DFT results

When BaMnOsO6 [#149] (-4.5% biaxial strain in (0001), no Poisson relaxation) is calculated with SevenNet-0 (machine-learned potential), the energy relative to the unstrained cell is 43.36 meV/atom and the mean in-plane stress, positive in tension is -10.91 GPa.
When ZnGa2GeO6 [#164] is calculated with SevenNet-l3i5+D3(BJ) (machine-learned potential), the formation energy is -1.62 eV/atom.
When Zr2WAg [P4/mmm] is calculated with LAK (remark: doubtful: it includes the strain energy of another functional's geometry), the formation energy is 0.13 eV/atom.
When MnCu2 [#71] is calculated with DFT (PBEsol), the lowest optical phonon at the zone centre (negative if imaginary) is 185.2 cm⁻¹.
When Ti4ZnRh [#129] (at a pressure of 4 GPa) is calculated with BLYP, the density of states within about 0.4 eV of the Fermi level is 0.775 states/eV per atom.
When Sc5Bi4Se [Immm] is calculated with MS0, the density of states within about 0.2 eV of the Fermi level is 0.279 states/eV per atom.
We ran MACE-MPA-0 (machine-learned potential) on U2PdC2 [#139] and found that its elastic constant C44 is 56.85 GPa, its Poisson's ratio (Hill average) is 0.322, its longitudinal speed of sound in a polycrystal is 4.245 km/s, its transverse speed of sound in a polycrystal is 2.176 km/s and its elastic Debye temperature is 292.1 K.
We ran DFT (r2SCAN) on Pt5Ag4 [I4/m] and found that its volume is 16.1 Å³/atom.